r2SCAN gives Ca<sub>8</sub>Pt<sub>3</sub>Au<sub>2</sub> in Cmmm, orthorhombic an ε′(633 nm) of -8.7 and an imaginary part of the relative permittivity at 633 nm of 9.0.
r2SCAN gives Ni<sub>5</sub>GaAl<sub>2</sub> in I4/mmm, tetragonal an ε′(633 nm) of -4.5 and an imaginary part of the relative permittivity at 633 nm of 16.